DFT results

La4N2S3 in C2/c; r²SCAN; cell volume per atom 23.8 Å³/atom
Cs3Na3CdBr8 in R-3m; r2SCAN+rVV10; cell volume per atom 35.6 Å³/atom
Ti3Cu4Zn in P4/mmm; r²SCAN; cell volume per atom 13.8 Å³/atom
Hf6MoIn5 in Cmmm; r²SCAN; cell volume per atom 20.9 Å³/atom